Within r²SCAN with independent particles and HSE06's gap, NaAg3Ge2O6 (space group P6_322) (gap: HSE06, wavelength: 589, thickness: 500) is found to have a variation of the optical absorption onset with polarisation of 0.16 eV, an abs. coeff. (589 nm) of 0.01 per μm, a maximum theoretical power conversion efficiency (PCE) of a solar absorber layer 500 nm thick of 4.6 % and an electronic contribution to the relative permittivity at the independent-particle level of 4.92. Within r²SCAN with independent particles and HSE06's gap, KTaMoO6 (space group Cc) (gap: HSE06, wavelength: 589, thickness: 500) is found to have a variation of the optical absorption onset with polarisation of 0.04 eV, an abs. coeff. (589 nm) of 0.00 per μm, a maximum theoretical power conversion efficiency (PCE) of a solar absorber layer 500 nm thick of 0.0 %, an electronic contribution to the relative permittivity at the independent-particle level of 3.94 and an Abbe number of 20.6. LaMgBePN4 (space group P1) (gap: HSE06, wavelength: 589, thickness: 500) was studied in r²SCAN with independent particles and HSE06's gap, where its variation of the optical absorption onset with polarisation equals 0.12 eV, its abs. coeff. (589 nm) equals 0.00 per μm, its maximum theoretical power conversion efficiency (PCE) of a solar absorber layer 500 nm thick equals 0.1 %, its electronic contribution to the relative permittivity at the independent-particle level equals 5.03 and its Abbe number equals 25.6. Within r²SCAN with independent particles and HSE06's gap, In3AlO6 (space group R-3) (gap: HSE06, wavelength: 589, thickness: 500) is found to have a variation of the optical absorption onset with polarisation of 0.10 eV, an abs. coeff. (589 nm) of 0.00 per μm, a maximum theoretical power conversion efficiency (PCE) of a solar absorber layer 500 nm thick of 0.3 %, an electronic contribution to the relative permittivity at the independent-particle level of 3.71 and an Abbe number of 29.8. Within r²SCAN with independent particles and r²SCANh's gap, PdGe11O24 (space group C2) (gap: own, wavelength: 589, thickness: 500) is found to have a variation of the optical absorption onset with polarisation of 0.04 eV, an abs. coeff. (589 nm) of 0.00 per μm, a maximum theoretical power conversion efficiency (PCE) of a solar absorber layer 500 nm thick of 1.8 %, an electronic contribution to the relative permittivity at the independent-particle level of 4.28 and an Abbe number of 23.6. LiBaAl3N4 (space group P4_2/m) (gap: HSE06, wavelength: 589, thickness: 500) was studied in r²SCAN with independent particles and HSE06's gap, where its variation of the optical absorption onset with polarisation equals 0.40 eV, its abs. coeff. (589 nm) equals 0.00 per μm, its maximum theoretical power conversion efficiency (PCE) of a solar absorber layer 500 nm thick equals 0.6 %, its electronic contribution to the relative permittivity at the independent-particle level equals 4.66 and its Abbe number equals 26.6. Within r²SCAN+rVV10 with independent particles and HSE06's gap, Na2Zn11S12 (space group P-4m2) (gap: HSE06, wavelength: 589, thickness: 500) is found to have a variation of the optical absorption onset with polarisation of 0.07 eV, an abs. coeff. (589 nm) of 0.00 per μm, a maximum theoretical power conversion efficiency (PCE) of a solar absorber layer 500 nm thick of 2.0 %, an electronic contribution to the relative permittivity at the independent-particle level of 5.11 and an Abbe number of 19.4.